First-principles data

formula; space group; functional; ΔHf [eV per atom]
Li2GeAs2; P2_1/c; r²SCAN; -0.4
cesium silver fluoride (Cs3Ag2F7); I4/mmm; r²SCAN; -2.2
GdY2Rh2PdTl3; Amm2; r²SCAN; -0.7
Sr2Ag4SnBi3 intermetallic; P-4m2; r²SCAN+rVV10; -0.4